Computed values

Q: What does WC give for Co5Fe (P-62m, #189) (remark: doubtful: it includes the strain energy of another functional's geometry)?
A: The mixing energy relative to Co and Fe in the P63/mmc structure is 32.97 meV/atom.